Calculated properties

With HSE06, we obtain for the (110) surface of RuIrCuAl (P4mm) (10.1 Å film) a work function of 4.90 eV.

With PBEsol, we obtain for ordered CsCuCdSe₀.₅S₁.₅ (Cm) a volume of 26.6 Å³/atom.

Calculations on the (10-10) surface of YAuO2 (P63/mmc) (6.1 Å film) with HSE06@PBE yield an electron affinity of 2.37 eV.

Calculations on the (11-20) surface of U2SbN2 (P-3m1) (3.8 Å film) with HSE06 yield a largest spin moment on one atom of 1.425 μB.

Calculations on the (001) surface of KTlCdSnTe4 (I222) (12.7 Å film) with PET-MAD-S 1.6 (machine-learned potential) yield a surface energy of 0.18 J/m2.

With vdW-DF, we obtain for BaLaTe2 (R-3m) (remark: doubtful) a density of states within about 0.4 eV of the Fermi level of 0.822 states/eV per atom.

With SevenNet-0 (machine-learned potential), we obtain for Mg₂HgSe₂Te (Cmc2₁) a shear modulus (Hill average) of 14.13 GPa, a Young's modulus (Hill average) of 37.98 GPa, a Poisson's ratio (Hill average) of 0.344, a longitudinal speed of sound in a polycrystal of 3.482 km/s, a transverse speed of sound in a polycrystal of 1.700 km/s and an elastic Debye temperature of 182.4 K.

With r2SCAN, we obtain for the point defect Zr_Y (7-fold site) in intermetallic Y₄Ir₂Pd (R3̄m) (1 out of 16) a substitution energy of 0.27 eV.